DFT results

With HSE, we obtain for the (100) surface of marcasite-type NiSe2 (space group Pnnm) (12.1 Å film) a D(E) averaged from about 0.2 eV below to about 0.2 eV above E_F of 0.513 states/eV per atom.
With GGA-PBEsol, we obtain for rhombohedral Sc₄IrCu₂Zn (space group R3̄m, #166) a D(E) averaged from about 0.2 eV below to about 0.2 eV above E_F of 0.685 states/eV per atom, a VRH shear modulus G of 46.41 GPa, an aggregate Young's modulus Y (VRH) of 121.9 GPa, a single-crystal elastic constant C11 of 180.3 GPa, a single-crystal elastic constant C12 of 80.91 GPa and a single-crystal elastic constant C13 of 66.27 GPa.
With r²SCAN, we obtain for the (11-20) surface of AuCuSnBi (space group P3m1) (6.5 Å film) a D(E) averaged from about 0.2 eV below to about 0.2 eV above E_F of 0.500 states/eV per atom.
Calculations on orthorhombic Ru₃GaAl₂ (space group Cmmm, #65) with r²SCAN+SOC yield a D(E) averaged from about 0.2 eV below to about 0.2 eV above E_F of 0.772 states/eV per atom.
Calculations on a (100) slab of orthorhombic Nb₂WMo₄ (space group Fmm2, #42) (7.9 Å film) with HISS yield a D(E) averaged from about 0.2 eV below to about 0.2 eV above E_F of 0.592 states/eV per atom.
Calculations on a (110) slab of Heusler Rh₂CuSn (8.7 Å film) with HSE yield a D(E) averaged from about 0.2 eV below to about 0.2 eV above E_F of 0.418 states/eV per atom.
Calculations on the (100) surface of TiV5 (space group Cmmm) (4.3 Å film) with r²SCAN yield a D(E) averaged from about 0.2 eV below to about 0.2 eV above E_F of 1.085 states/eV per atom.
With HSE, we obtain for a (001) slab of orthorhombic Sc₃As₂Se (space group Immm, #71) (11.5 Å film) a D(E) averaged from about 0.2 eV below to about 0.2 eV above E_F of 0.391 states/eV per atom.
With HSE, we obtain for tetragonal CuSn₄ (space group P4/nbm, #125) a D(E) averaged from about 0.2 eV below to about 0.2 eV above E_F of 0.376 states/eV per atom.
Calculations on a (101̄0) slab of hexagonal LaIr (space group P6₃/mmc, #194) (7.7 Å film) with r²SCAN yield a D(E) averaged from about 0.2 eV below to about 0.2 eV above E_F of 0.441 states/eV per atom.
With HSE, we obtain for the (110) surface of MgY2S3 (space group I4/mmm) (10.7 Å film) a D(E) averaged from about 0.2 eV below to about 0.2 eV above E_F of 0.291 states/eV per atom.
With r²SCAN, we obtain for a (110) slab of tetragonal PdNi₂Zn₃ (space group P4/mmm, #123) (3.9 Å film) (remark: doubtful) a D(E) averaged from about 0.2 eV below to about 0.2 eV above E_F of 0.462 states/eV per atom.